{"formula": "CsRbSnTe3", "sg": "No. 2", "xc": "r²SCAN+rVV10", "mean Cs Bader volume [Å3]": 41.0, "mean Rb Bader volume [Å3]": 31.4, "mean Sn Bader volume [Å3]": 26.0, "mean Te Bader volume [Å3]": 56.3}
{"formula": "ZrTa5", "sg": "No. 65", "xc": "DFT-r2SCAN", "mean Zr Bader volume [Å3]": 15.3, "mean Ta Bader volume [Å3]": 19.4}
{"formula": "CuCdCl4·4H2O", "sg": "No. 2", "xc": "r²SCAN+U+rVV10", "mean Cu Bader volume [Å3]": 10.4, "mean Cd Bader volume [Å3]": 15.8, "mean O Bader volume [Å3]": 16.5, "mean H Bader volume [Å3]": 1.8, "mean Cl Bader volume [Å3]": 28.4}
{"formula": "SrPdAgZn", "sg": "No. 160", "xc": "DFT-r2SCAN", "mean Sr Bader volume [Å3]": 21.0, "mean Pd Bader volume [Å3]": 26.3, "mean Ag Bader volume [Å3]": 25.9, "mean Zn Bader volume [Å3]": 18.6}
{"formula": "Cr(SO4)2", "sg": "C2/m", "xc": "r²SCAN+U+rVV10", "mean Cr Bader volume [Å3]": 7.5, "mean S Bader volume [Å3]": 3.6, "mean O Bader volume [Å3]": 15.0}
{"formula": "NaAg3Cl4", "sg": "No. 121", "xc": "r²SCAN+rVV10", "mean Na Bader volume [Å3]": 9.7, "mean Ag Bader volume [Å3]": 20.8, "mean Cl Bader volume [Å3]": 26.8}
{"formula": "Ba6PdSb2", "sg": "P-62m", "xc": "r²SCAN+rVV10", "mean Ba Bader volume [Å3]": 33.6, "mean Pd Bader volume [Å3]": 48.4, "mean Sb Bader volume [Å3]": 53.8}
{"formula": "Pd2In", "sg": "No. 62", "xc": "DFT-r2SCAN", "mean Pd Bader volume [Å3]": 17.2, "mean In Bader volume [Å3]": 15.1}
{"formula": "ScCu3", "sg": "No. 223", "xc": "DFT-r2SCAN", "mean Sc Bader volume [Å3]": 10.1, "mean Cu Bader volume [Å3]": 15.1}
{"formula": "PtSnSb", "sg": "No. 10", "xc": "DFT-r2SCAN", "mean Pt Bader volume [Å3]": 24.2, "mean Sn Bader volume [Å3]": 22.9, "mean Sb Bader volume [Å3]": 24.1}
{"formula": "LiMnInF6", "sg": "No. 102", "xc": "r²SCAN+U", "mean Li Bader volume [Å3]": 3.1, "mean Mn Bader volume [Å3]": 10.0, "mean In Bader volume [Å3]": 11.2, "mean F Bader volume [Å3]": 14.7}
{"formula": "WFe5Pt6", "sg": "Cmmm", "xc": "DFT-r2SCAN", "mean W Bader volume [Å3]": 13.1, "mean Fe Bader volume [Å3]": 10.2, "mean Pt Bader volume [Å3]": 17.5}
{"formula": "KLiV2O6", "sg": "No. 15", "xc": "DFT-r2SCAN", "mean K Bader volume [Å3]": 19.6, "mean Li Bader volume [Å3]": 3.2, "mean V Bader volume [Å3]": 7.7, "mean O Bader volume [Å3]": 18.4}
{"formula": "CsTc(PO4)2", "sg": "No. 148", "xc": "DFT-r2SCAN", "mean Cs Bader volume [Å3]": 38.2, "mean Tc Bader volume [Å3]": 9.6, "mean P Bader volume [Å3]": 2.9, "mean O Bader volume [Å3]": 16.0}
{"formula": "Y8GeP3Se4", "sg": "R-3m", "xc": "DFT-r2SCAN", "mean Y Bader volume [Å3]": 15.6, "mean Ge Bader volume [Å3]": 33.2, "mean P Bader volume [Å3]": 31.1, "mean Se Bader volume [Å3]": 32.4}
{"formula": "Zr3Zn3Ga2", "sg": "Cmcm", "xc": "DFT-r2SCAN", "mean Zr Bader volume [Å3]": 16.3, "mean Zn Bader volume [Å3]": 17.8, "mean Ga Bader volume [Å3]": 19.4}